Simulation summary

Calculations on Fr2GeCl4 (space group I4/mmm) with HSE yield a lowest optical phonon at the zone centre (negative if imaginary) of -155.6 cm⁻¹. Calculations on Nb2Co (space group I4/mmm) with LAK yield a volume of 17.0 Å³ per atom.